Computed values

Compound & Symmetry & Case & Theory & Remark & Result \\
\hline
Ni$_2$PdPt$_2$Co$_3$ & Pmmm & - & PBEsol & - & average volume per atom 12.2 Å³ per atom \\
Al$_2$Fe$_5$C$_3$ & R$\bar{3}$m & - & r2SCAN & - & electronic DOS in a window of about ±0.2 eV centered on the Fermi energy 0.388 states/eV per atom; spin polarisation near the Fermi level -40.79 %; largest single-site spin moment (m$_{max}$) 2.090 μ_B \\
Ni7SiAs2 & I4/mmm & - & PBEsol & - & average volume per atom 12.0 Å³ per atom \\
CoNb & R$\bar{3}$m & - & PBEsol & - & E$_f$ 0.26 eV atom⁻¹ \\
ZrMgTe$_2$ & P6$_3$/mmc & P = 2 GPa & PBEsol & doubtful: the gap is so narrow that the bands may be inverted & hole eff. mass (directional harmonic avg.) 0.695 m_0 \\
LuK$_3$H$_2$F$_4$ & C2/m & - & r2SCAN+rVV10 & - & hole eff. mass (directional harmonic avg.) 1.681 m_0 \\
NiRe$_5$ & P4/mmm & - & PET-OMat-S (machine-learned potential) & - & E$_f$ 0.10 eV atom⁻¹ \\
Sn$_2$Si$_4$GeC & Pm & P = 6 GPa & r2SCAN & - & average volume per atom 19.6 Å³ per atom \\